{"compound": "w-AlN", "system": "(Ti_Al–Hf_Al) defect complex, charge 0, spin 1, about C1 symmetry, nucleus: Ti with 4 N at 1.99 to 2.11 Å, part of the defect and with the most spin", "method": "PBEsol on HSE06 geometries", "remark": "transition-metal guests' couplings missed their lab check; the orbital term is left out, and may be large", "dipolar hyperfine constant T for ⁴⁷Ti (A∥ = a_iso + 2T) [MHz]": -6.45}
{"compound": "rutile TiO2", "system": "(F_O–Al_Ti) defect complex, charge -1, spin 1/2, about C1 symmetry, nucleus: Ti with 6 O at 1.88 to 2.06 Å, 2.89 Å from the atom with the most spin", "method": "DD-PBE0 on HSE06 geometries", "remark": "hardly checked against measurements for such a metal; the orbital term is left out, and may be large", "dipolar hyperfine constant T for ⁴⁷Ti (A∥ = a_iso + 2T) [MHz]": 1.55}
{"compound": "MgO", "space_group": "Fm-3m", "system": "Ti on Mg's site next to a vacancy of Mg, charge -2, spin 1, about C2v symmetry, nucleus: Ti with 6 O at 2.09 to 2.21 Å, part of the defect and with the most spin", "method": "hybrid DFT (HSE06)", "remark": "transition-metal guests' couplings missed their lab check; the orbital term is left out, and may be large", "dipolar hyperfine constant T for ⁴⁷Ti (A∥ = a_iso + 2T) [MHz]": -7.58}
{"compound": "HfZrO4", "space_group": "Pc", "system": "Ti on Hf's site next to interstitial H, polar orthorhombic phase, Hf and Zr in alternate (001) planes, charge -2, spin 1/2, about C1 symmetry, nucleus: Ti with 7 O at 2.05 to 2.51 Å, part of the defect and with the most spin", "method": "PBEsol on HSE06 geometries", "remark": "transition-metal guests' couplings missed their lab check; the orbital term is left out, and may be large", "dipolar hyperfine constant T for ⁴⁷Ti (A∥ = a_iso + 2T) [MHz]": 15.2}
{"compound": "baddeleyite-type HfO2", "system": "(Ti_Hf–Si_Hf) defect complex, charge -1, spin 1/2, about C1 symmetry, nucleus: Ti with 7 O at 2.01 to 2.33 Å and 1 Si at 2.83 Å, part of the defect and with the most spin", "method": "r²SCAN on HSE06 geometries", "remark": "transition-metal guests' couplings missed their lab check; the orbital term is left out, and may be large; in a test radical the isotropic part was over 25% off the all-electron value", "dipolar hyperfine constant T for ⁴⁷Ti (A∥ = a_iso + 2T) [MHz]": 15.5}
{"compound": "4H-SiC", "space_group": "P63mc, No. 186", "system": "(Ti_Si–F_C) defect complex, 4H polytype, charge 0, spin 1/2, on the hexagonal site of Si and the quasi-cubic site of C, about Cs symmetry, nucleus: Ti with 3 C at 1.99 to 2.08 Å and 1 F at 2.02 Å, part of the defect and with the most spin", "method": "hybrid DFT (HSE06)", "remark": "transition-metal guests' couplings missed their lab check; the orbital term is left out, and may be large", "dipolar hyperfine constant T for ⁴⁷Ti (A∥ = a_iso + 2T) [MHz]": 10.4}
{"compound": "tetragonal SrTiO3", "space_group": "I4/mcm", "system": "Pd on Ti's site, charge -2, spin 1, about Ci symmetry, nucleus: Ti with 6 O at 1.80 to 2.02 Å, 3.9 Å from the atom with the most spin, mean of 4 alike", "method": "hybrid DFT (HSE06)", "remark": "hardly checked against measurements for such a metal; some of the distortion may be the host's own; the orbital term is left out, and may be large", "dipolar hyperfine constant T for ⁴⁷Ti (A∥ = a_iso + 2T) [MHz]": -0.62}